crystal, system, method, remark, bond length Si-C [Å], bond length Si-Cl [Å], bond length Si-O (to the surface) [Å], bond length Si-Ru (to the surface) [Å], height above the adsorbate-free surface's top heavy atom [Å]
"(2×2)-O/Ru(0001) (0.25 ML, hcp hollow)", "Si atom (in CH3ClSi; bonded to C and Cl, and to O and Ru of the surface) of reacted SiMeCl3 (split into CH3ClSi (on O and Ru) and 2 × Cl (on Ru)), coverage 0.99 per nm²", r²SCAN+rVV10, other products may be lower, 1.85, 2.24, 1.66, 2.34, 0.9